Simulation summary

The (Ga_Al–O_i) defect complex in α-alumina (charge -1, spin 1/2, about C1 symmetry, nucleus: O with 3 Al at 1.81 to 1.96 Å and 1 Ga at 1.91 Å, 3.86 Å from the atom with the most spin) was studied in DD-PBE0 on HSE06 geometries (remark: this charge is never the stable one), where its ¹⁷O isotropic hyperfine coupling constant equals -28.0 MHz, its A_dip(¹⁷O) (A∥ = A_iso + 2A_dip) equals -7.63 MHz, its ¹⁷O quadrupolar coupling constant CQ equals -2.55 MHz and its spin-up minus spin-down electron count in the atom's Voronoi cell equals 0.041 electrons.